DFT results

| formula | system | functional | result |
|---|---|---|---|
| laurionite-type lead hydroxyiodide | vacant I site | r²SCAN with HSE06 band edges | E_ZPL (hole capture, initial charge 0) 2.81 eV; lattice relaxation energy for hole capture by the 0 charge state 1.31 eV; average phonon energy for hole capture in charge state 0 21 meV; ΔE_b (classical, nonradiative hole capture, q = 0) 0.43 eV; photoluminescence peak energy for radiative recombination of a valence-band hole with the defect in charge state 0 1.50 eV; emission linewidth at room temperature for hole capture by the 0 charge state 0.63 eV |
| K2NiF4-type calcium orthogermanate | O self-interstitial | DFT-HSE06 | double donor level (+/2+) above E_v 0.12 eV; double donor level (+/2+) below E_c 4.97 eV; donor level (0/+) above E_v 0.51 eV; donor level (0/+) below E_c 4.57 eV; transition level (2-/0) above E_v 2.83 eV; transition level (2-/0) below E_c 2.25 eV |